First-principles data

Crystal; Symmetry; Functional; Electronic density of states near the Fermi level (within about 0.2 eV) [states/eV per atom]
MgHg₂SSe₂; Immm; hybrid DFT (HSE06); 0.191